Computed values

MgO, nearest-neighbor Ga(Mg)–B(Mg) pair, charge +1, spin 1/2, about Cs symmetry, nucleus: O with 1 B at 1.53 Å and 5 Mg at 2.09 to 2.39 Å, 1.53 Å from the atom with the most spin; r²SCAN on HSE06 geometries (remark: this charge is never the stable one); ¹⁷O quadrupole coupling constant -4.25 MHz; integrated spin magnetization in the atom's Voronoi volume 0.043 electrons
baddeleyite (ZrO₂), nearest-neighbor Ta(Zr)–C(O) pair, charge 0, spin 1/2, on the O site with 4 Zr at a mean 2.21 Å, about C1 symmetry, nucleus: O with 3 Zr at 2.15 to 2.30 Å and 1 Ta at 2.28 Å, 2.63 Å from the atom with the most spin; r²SCAN on HSE06 geometries (remark: this charge is never the stable one); ¹⁷O quadrupole coupling constant -1.57 MHz; integrated spin magnetization in the atom's Voronoi volume 0.031 electrons
tetragonal SrTiO3 in I4/mcm, vanadium (V, which isn't a vacancy) on Ti's site, charge -1, spin 1, about C1 symmetry, nucleus: O with 1 Ti at 1.84 Å, 1 V at 2.03 Å and 2 Sr at 2.67 to 2.69 Å, 2.03 Å from the atom with the most spin; r²SCAN on HSE06 geometries (remark: some of the distortion may be the host's own); ¹⁷O quadrupole coupling constant -0.90 MHz; integrated spin magnetization in the atom's Voronoi volume 0.022 electrons
m-HfO₂, nearest-neighbor La(Hf)–C(O) pair, charge +2, spin 1/2, on the O site with 3 Hf at a mean 2.08 Å, about C1 symmetry, nucleus: O with 4 Hf at 2.10 to 2.23 Å, 2.65 Å from the atom with the most spin; r²SCAN on HSE06 geometries; ¹⁷O quadrupole coupling constant -1.02 MHz; integrated spin magnetization in the atom's Voronoi volume 0.022 electrons
rutile SnO₂ in P4₂/mnm, point defect Mo(Sn), charge 0, spin 1, about C2h symmetry, nucleus: O with 1 Mo at 2.03 Å and 2 Sn at 2.07 to 2.08 Å, 2.03 Å from the atom with the most spin, mean of 2 alike; r²SCAN on HSE06 geometries; ¹⁷O quadrupole coupling constant 4.57 MHz; integrated spin magnetization in the atom's Voronoi volume 0.046 electrons
hexagonal La₂O₃ in P3̄m1, point defect Zr(La), charge 0, spin 1/2, about Cs symmetry, nucleus: O with 1 Zr at 2.15 Å and 3 La at 2.32 to 2.37 Å, 2.15 Å from the atom with the most spin; r²SCAN on HSE06 geometries (remark: this charge is never the stable one; the sign means little, as η is near 1); ¹⁷O quadrupole coupling constant -1.17 MHz
corundum (Al₂O₃), nearest-neighbor Vac(O)–Ga(Al) pair, charge -1, spin 1/2, about C1 symmetry, nucleus: O with 4 Al at 1.85 to 2.01 Å, 2.95 Å from the atom with the most spin; r²SCAN on HSE06 geometries; ¹⁷O quadrupole coupling constant 2.34 MHz; integrated spin magnetization in the atom's Voronoi volume 0.031 electrons
HfZrO4 in Pc, C on O's site next to Y on Zr's site, polar orthorhombic phase, Hf and Zr in alternate (001) planes, charge 0, spin 1/2, on the O site with 2 Hf and 1 Zr at a mean 2.11 Å, about C1 symmetry, nucleus: O with 1 Zr at 2.00 Å, 1 Hf at 2.05 Å and 1 Y at 2.28 Å, 2.81 Å from the atom with the most spin; r²SCAN on HSE06 geometries (remark: this charge is never the stable one); ¹⁷O quadrupole coupling constant -1.10 MHz; integrated spin magnetization in the atom's Voronoi volume 0.019 electrons
α-quartz SiO₂, nearest-neighbor S(O)–Al(Si) pair, charge 0, spin 1/2, about C1 symmetry, nucleus: O with 1 Si at 1.59 Å and 1 Al at 1.69 Å, 3.01 Å from the atom with the most spin; r²SCAN on HSE06 geometries; ¹⁷O quadrupole coupling constant -3.59 MHz; integrated spin magnetization in the atom's Voronoi volume 0.022 electrons
anatase TiO₂ in I4₁/amd, nearest-neighbor Y(Ti)–Al(Ti) pair, charge -1, spin 1/2, about Cs symmetry, nucleus: O with 1 Al at 2.03 Å, 1 Ti at 2.16 Å and 1 Y at 2.34 Å, with the most spin; r²SCAN on HSE06 geometries (remark: this charge is never the stable one); ¹⁷O quadrupole coupling constant -14.0 MHz; integrated spin magnetization in the atom's Voronoi volume 0.847 electrons
cubic Y₂O₃ in Ia3̄, nearest-neighbor Hf(Y)–Ge(Y) pair, charge -1, spin 1/2, on the Y site with 6 O at a mean 2.28 Å and the Y site with 6 O at a mean 2.28 Å, about C1 symmetry, nucleus: O with 1 Hf at 2.05 Å and 2 Y at 2.26 to 2.27 Å, 3.18 Å from the atom with the most spin; PBEsol on HSE06 geometries (remark: the sign means little, as η is near 1); ¹⁷O quadrupole coupling constant 0.84 MHz
HfSiO₄ in I4₁/amd, nearest-neighbor Vac(Si)–Ti(Hf) pair, charge -1, spin 1/2, about C2v symmetry, nucleus: O with 1 O at 1.31 Å and 2 Hf at 2.14 to 2.81 Å, with the most spin, mean of 2 alike; r²SCAN on HSE06 geometries (remark: the sign means little, as η is near 1); ¹⁷O quadrupole coupling constant -14.1 MHz
ZnO, nearest-neighbor S(O)–Cu(Zn) pair, charge +1, spin 1, about Cs symmetry, nucleus: O with 4 Zn at 1.95 to 1.98 Å, 5.39 Å from the atom with the most spin; r²SCAN on HSE06 geometries (remark: another electronic state than HSE06's); ¹⁷O quadrupole coupling constant -0.56 MHz; integrated spin magnetization in the atom's Voronoi volume 0.021 electrons
ZrSiO4 in I41/amd, N on O's site next to P on Si's site, charge +1, spin 1/2, about Cs symmetry, nucleus: O with 1 Si at 1.63 Å and 2 Zr at 2.12 to 2.32 Å, 2.82 Å from the atom with the most spin, mean of 2 alike; r²SCAN on HSE06 geometries (remark: the sign means little, as η is near 1); ¹⁷O quadrupole coupling constant -2.53 MHz
β-Ga₂O₃, nearest-neighbor Ti(Ga)–Si(Ga) pair, charge +1, spin 1/2, on the Ga site with 4 O at a mean 1.84 Å and the Ga site with 6 O at a mean 2.00 Å, about Cs symmetry, nucleus: O with 2 Ga at 1.82 to 1.93 Å and 1 Ti at 2.00 Å, 2.0 Å from the atom with the most spin, mean of 2 alike; r²SCAN on HSE06 geometries; ¹⁷O quadrupole coupling constant -3.80 MHz; integrated spin magnetization in the atom's Voronoi volume 0.018 electrons